| Crystal | System | Method | Remark | Result |
|---|---|---|---|---|
| antipolar orthorhombic (Pbca) HfO2 with Ce on 12.5% of the cation sites, with the dopants filling adjacent cation planes in turn, normal to the polar phase's c axis | stress-free, Hf28Ce4O64 cell | r2SCAN | not checked against measurements | energy relative to the polar Pca21 phase -11.5 meV per formula unit |
| pair of neutral In and Ba atoms in vacuum | lowest state found, classical two-body scattering using the repulsive portion of V(R), COM collision energy | scalar-relativistic ωB97M-V | not checked against measurements | momentum-transfer cross section (at 100 eV) 5.94 Å²; momentum-transfer cross section (at 300 eV) 3.72 Å²; momentum-transfer cross section (at 1000 eV) 2.10 Å²; momentum-transfer cross section (at 3000 eV) 1.13 Å² |
| gaseous ZnH(NMe2) | name: (dimethylamido)hydridozinc | ωB97M-V//ωB97X-D3(BJ) | - | change in the cation's energy on relaxing from the neutral's geometry -0.16 eV |
| rutile TiO₂ with 1 Al_Ti and 1 H_i per 8-f.u. cell | (110) film commensurately strained to a MoO₂ substrate, minimum-energy configuration among those examined, P1, ideal rutile axes ordered a ≤ b, single domain, 0 K, all strains held constant | r²SCAN+rVV10 with PBEsol's Born charges and ε∞ | this method missed its lab check; undoped rutile TiO2 comes out much too soft | mean static permittivity 50.0; static permittivity normal to the film 49.9; static permittivity along a 40.3; static permittivity along b 42.1; static permittivity along c 67.5 |